First-principles data

Calculations on the reaction AlH3(N(CH3)3)* → AlH3* + N(CH3)3* on Al-terminated θ-CuAl2(001) precovered with 1.1 dmap per nm² (1.83 nm² cell, dmap: 1-dimethylamino-2-propoxide) with rev-vdW-DF2 (remark: this method missed its lab check on clean surfaces' barriers; the surface itself rearranges; no saddle was found on the path) yield an energy of the proposed path's top above the adsorbed reactant of 0.62 eV and an energy of the proposed path's top relative to the gas-phase reactant of -0.99 eV. Calculations on the reaction AlCpI2* → AlCpI* + I* on Al/Rh-terminated RhAl(110) with optB88-vdW//rev-vdW-DF2 (remark: the same calculation in rev-vdW-DF2 missed its lab check; the barrier may be far too high, as the path may not begin at the reactant's lowest pose; no saddle, as the path falls straight to the products; further bonds break past the saddle) yield an energy of the proposed path's top above the adsorbed reactant of 0.30 eV and an energy of the proposed path's top relative to the gas-phase reactant of -2.66 eV. With optB88-vdW//rev-vdW-DF2, we obtain for surface decomposition of Mo(PF3)* to Mo* + PF3* over Mo(110) (remark: the same calculation in rev-vdW-DF2 missed its lab check; no saddle, as the path falls straight to the products; the top lies below the separated reactants or products) an energy of the proposed path's top above the adsorbed reactant of 0.21 eV. With r2SCAN+rVV10//rev-vdW-DF2, we obtain for W(CO)4* → W(CO)3* + CO* on Si-terminated tetragonal WSi2(112) (remark: the same calculation in rev-vdW-DF2 missed its lab check; no saddle, as the path falls straight to the products) an energy of the proposed path's top above the adsorbed reactant of 0.29 eV.